Computed values

niobium(111) in Fd-3m, 15.4 Å film by HSE06 hybrid DFT -> calculated energy band gap 0.0 eV; vs experiment: bulk Nb (Im-3m): band gap 0 eV (a metal, no gap)
MgCdZnSe3 in Cm, neutral missing Zn atom, 36-atom cell, from the pure elements by r2SCAN meta-GGA -> formation enthalpy 4.1 eV
C11b Cr2Al in I4/mmm, Be substituting for Al, 20% Be by OFR2 -> density of electronic states g(E) within roughly 0.4 eV on either side of the Fermi level 0.745 states/eV per atom
Sr2Pb4TeSe5 in C2 by GGA-PBEsol (remark: doubtful) -> electron effective mass m* 0.20 m_0